Simulation summary

- RuTi (Pm-3m, No. 221), osmium diffusing by the vacancy mechanism, substitutional on the Ru site, paired with V_Ru: optB86b-vdW on r²SCAN geometries (remark: the same calculation in r2SCAN missed its lab check) Ea for diffusion at constant cv 4.88 eV